Calculated properties

According to GGA-PBE, monoclinic AgCrSnS4 (space group P2/m) has a calculated electronic band gap of 0.0 eV.
At the r²SCAN level, hcp cadmium (space group P63/mmc) shows a D(E) averaged from about 0.2 eV below to about 0.2 eV above EF of 0.213 states/eV per atom and a mean Fermi velocity ⟨vF⟩ of 13.87 10⁵ m/s.